Calculated properties

Calculations on the neutral V_Ti defect in NbTi2C3 [No. 164] (24 atoms/cell) with PBEsol+DMFT yield a largest long-lived d-shell local moment in the paramagnetic state of 0.077 μ_B and a maximum instantaneous local moment of a d shell of 1.638 μ_B.
Calculations on a (10-11)-oriented FeCu2Al4 surface [No. 166] (film 10.5 angstroms in thickness) with PBEsol+DMFT yield a largest long-lived d-shell local moment in the paramagnetic state of 0.422 μ_B, a maximum instantaneous local moment of a d shell of 1.721 μ_B and a quasiparticle mass renormalisation of 1.332.